First-principles data

At the r2SCAN meta-GGA level, ScB4 in P4/mbm, no. 127 shows an average atomic basin volume of scandium from Bader analysis of 10.8 Å3 and an average atomic basin volume of boron from Bader analysis of 9.0 Å3.

According to r2SCAN meta-GGA, CrN in P-6m2, no. 187 has a maximum spin moment within an atomic sphere of 1.79 μB. Measurements on CrN (phase not stated) find an ordered moment of 2.4 μB (for Cr, 77 K).

According to r2SCAN+rVV10, Ba4As2Cl in R-3m has a mean net atomic charge of Ba from Bader analysis of 1.16 e, a mean net atomic charge of As from Bader analysis of -1.88 e and a mean net atomic charge of Cl from Bader analysis of -0.88 e.

At the HSE06 hybrid DFT level, ordered Mg0.5Hg0.5Se in P3m1, no. 156 shows a calculated band-gap energy of 1.14 eV.

According to r2SCAN meta-GGA, Y3AuO in Cmcm has an ε2 at 0.5 eV excluding the intraband (Drude) term of 40, an ε2 at 0.75 eV excluding the intraband (Drude) term of 31, an ε2 at 1 eV excluding the intraband (Drude) term of 24, an ε2 at 1.25 eV excluding the intraband (Drude) term of 22, an ε2 at 1.5 eV excluding the intraband (Drude) term of 22 and an ε2 at 2 eV excluding the intraband (Drude) term of 13.

At the r2SCAN meta-GGA level, Pd2Pt3Al2 in C2/m, no. 12 (remark: metallic, and in good metals electrons carry most of the heat) shows a B/G of 4.38, a vl of 3.78 km/s, a S-wave velocity VS of 1.58 km/s, an average sound speed v_avg of 1.79 km/s, a Debye characteristic temperature of 216 K and an amorphous limit of the lattice thermal conductivity of 0.64 W m⁻¹ K⁻¹.

At the r2SCAN meta-GGA level, Sr2Ir4SnAs3 in P-4m2, no. 115 shows an unscreened Drude plasma energy of 3.58 eV, a minimum principal-axis bare plasma energy ħω_p,min of 2.74 eV, a lowest plasmon frequency of 17.01 eV, a localised surface plasmon Q factor (−ε1/ε2) for 633 nm light of 0.24, an αs (opaque sample) of 46 % and a visible light transmission (VLT) through a 10 nm film of 36 %.

According to r2SCAN+rVV10, the 121Sb Mössbauer spectrum of Cs2NaGeSb2 in Ibam has a δIS (Sb, rel. to InSb) of 0.22 mm/s, an electric quadrupole interaction parameter eQV_zz for antimony of 12.29 mm/s, an electric field gradient Vzz at Sb of -28.0 ×10²¹ V/m² and an EFG asymmetry parameter η at the Sb site of 0.49.

At the r2SCAN meta-GGA level, La3AtO7 in Cmcm, no. 63 shows a formation energy of -2.74 eV/atom.

According to r2SCAN meta-GGA, CoNi4Rh4 in I4/mmm, no. 139 has an ε2 at 0.5 eV excluding the intraband (Drude) term of 124, an ε2 at 0.75 eV excluding the intraband (Drude) term of 80, an ε2 at 1 eV excluding the intraband (Drude) term of 62, an ε2 at 1.25 eV excluding the intraband (Drude) term of 53, an ε2 at 1.5 eV excluding the intraband (Drude) term of 41 and an ε2 at 2 eV excluding the intraband (Drude) term of 28.

At the HSE06 hybrid DFT level, CH6MnN10 in P21/c shows a calculated direct band gap of 4.07 eV.

According to r2SCAN+U, LaTiO3 in R-3c has a B/G of 2.59, a vl of 6.60 km/s, a S-wave velocity VS of 3.33 km/s, an average sound speed v_avg of 3.74 km/s, a Debye characteristic temperature of 479 K and an amorphous limit of the lattice thermal conductivity of 1.4 W m⁻¹ K⁻¹.